amorphous SiO2 with 4.1 OH per nm², reaction Ru(chd)(CO)3 → Ru(chd)(CO)2* + CO (Ru(chd)(CO)3 = tricarbonyl(1,3-cyclohexadiene)ruthenium) at a full inhibitor layer of bis(dimethylamino)dimethylsilane (bound by SiMe2(NMe2)2 + H* → SiC4H12N* + C2H7N; 2.1 per nm²), 1.45 nm² cell; r2SCAN+rVV10 (remark: one patch of a glass that a learned potential made; the slab has a lower form); transition-state Bader charge of the reacting O atom: -1.46 e; transition-state Bader charge of the reacting Ru atom: 0.81 e; transition-state Bader charge of the reacting C atom: 1.14 e